Simulation summary

PaRh2In (Fm-3m) by the learned potential PET-MAD, at its own relaxed structure and not DFT's -> MLIP-relaxed volume 18.74 Å3/atom, MLIP formation energy (MLIP-relaxed structures) -0.780 eV/atom, ML-potential decomposition energy (negative if stable, all structures relaxed with the same potential) 117 meV per atom
LiAlS4 (I-42d) by the learned potential PET-MAD, at its own relaxed structure and not DFT's -> MLIP-relaxed volume 20.68 Å3/atom, MLIP formation energy (MLIP-relaxed structures) -0.780 eV/atom, ML-potential decomposition energy (negative if stable, all structures relaxed with the same potential) 201 meV per atom